Calculated properties

Crystal  Symmetry  Case  Theory  Result
Al1 Au8 Zn2  C2/m  -  r²SCAN  atomic volume 16.8 Å³/atom
Se3 Si1 Sr2 Te1  P2₁/m  -  r²SCAN  formation energy from the elements -1.51 eV/atom
Mn2Al  I4/mmm  +1% biaxial strain in the (110) plane  HSE06  electronic density of states near the Fermi level (within about 0.2 eV) 0.765 states/eV per atom; average Fermi velocity 3.253 10⁵ m/s; strain energy E_s 2.330 meV/atom; average of the two in-plane principal stresses (tension taken as positive) 3.926 GPa
Ba1 Ca1 Mn1 O4  I4mm  uniaxial [001] strain of +1%  HSE06  highest spin magnetic moment among all atomic sites 2.704 Bohr magnetons
Al1 Ga3 P1 Sb3  R3m  (0001) in-plane biaxial strain of +0.5%  r²SCAN  electronic density of states near the Fermi level (within about 0.2 eV) 0.033 states/eV per atom; strain energy E_s 0.493 meV/atom; average of the two in-plane principal stresses (tension taken as positive) 0.640 GPa
Al3 As2 Sb1  P-3m1  -  r²SCAN  B_0 79 GPa
As1 Cd1 H1 Zn1  R-3m  -  r²SCAN  directionally averaged hole effective mass (harmonic mean) 1.184 m0
Mn2IrCo2PdGa2  P-4m2  +2.4% biaxial strain in the (001) plane, other dimensions held  PBEsol+DMFT  largest long-lived d-shell local moment in the paramagnetic state 3.752 Bohr magnetons; maximum instantaneous local moment of a d shell 3.881 Bohr magnetons
Cd2 S2 Se1 Te1 Zn2  Aem2  -  r²SCAN  median optical transition energy 5.582 eV; energy relative to the ordered C2 structure 7.957 meV/atom
C6H5N3OTe  P21  at 6 GPa  revPBE0  calculated lowest direct band-gap energy E_dir 3.031 eV
Cd1 Hf2 Mo1  P4/mmm  -  MACE-MPA-0 (machine-learned potential)  C44 66.34 GPa; Poisson's ratio from the Hill-averaged bulk and shear moduli 0.298; speed of sound (longitudinal, polycrystalline) 4.035 km s⁻¹; v_t (polycrystal) 2.164 km s⁻¹; Θ_D (elastic) 265.1 K
Ag1 Cd1 Cu1 Se2 Si1 Te2  C2  -  HSE06  atomic volume 27.0 Å³/atom